Formula; Space group; Method; Density of states within about 0.2 eV of the Fermi energy [states/eV per atom]; Average Fermi velocity [10⁵ m/s]
CMo2; P-3m1; AM05; 0.467; 6.439